ordered KHf₀.₅Zr₀.₅O₃ (Cm)
functional: AM05
remark: doubtful: it includes the strain energy of another functional's geometry
enthalpy of mixing ΔH_mix from the C2/m end members KHfO₃ and KZrO₃: -0.046 meV per atom